Simulation summary

Calculations on CuCsO2 (Cmcm) (temperature: 600, bands: hse06, carriers: holes, doping: 19) with strained cells' stresses (r2SCAN+U) yield an AMSET input longitudinal modulus of 52 GPa. Calculations on Sn3Ir2 (P-3m1) with G₀W₀@r2SCAN yield a G0W0 electron lifetime at 2 eV of 8.8 fs, a G₀W₀ IMFP for 2 eV electrons of 7.2 nm, a G₀W₀ IMFP for 5 eV electrons of 2.3 nm, a quasihole lifetime at 2 eV from one-shot GW of 14.1 fs and a hole IMFP at 2 eV (G0W0) of 5.0 nm. Calculations on Mg2LuS3 (P-3m1) with r2SCAN+rVV10, for the best-conducting or the mean polarisation yield a ħω at interband Im ε = 1 (best-conducting or mean polarization) of 1.53 eV and a lowest plasmon excitation energy (polarization-averaged or polarized along the best-conducting direction) of 1.54 eV. Calculations on Zr2CN (P4/mmm) with r²SCAN yield an electrical resistivity of a square nanowire 8 nm wide at 300 K (r2SCAN) of 20.2 μΩ-cm.